Computed values

GGA-PBEsol gives Nb3Mo2Ru [P4/mmm] a heat of formation of -0.18 eV per atom.